Computed values

Q: What does optB88-vdW//r2SCAN+rVV10 give for the reaction O-[C3H9Si]* + MoO2Cl2 → O-MoO2Cl* + [C3H9Si]Cl at a full inhibitor layer of (dimethylamino)trimethylsilane (bound by SiMe3(NMe2) + H* → SiC3H9* + C2H7N; 2.8 per nm²), less one molecule per cell, on amorphous SiO2 film surface with an areal OH density of 4.1/nm² (1.45 nm² cell) (remark: not checked against measurements; one patch of a glass that a learned potential made; the slab has a lower form)?
A: The ETS relative to the separated reactants is 0.89 eV, the activation barrier from the adsorbed state is 1.42 eV, the energy of the adsorbed products relative to the separated reactants is -0.41 eV and the ΔE_rxn (separated reactants → separated products) is 0.43 eV.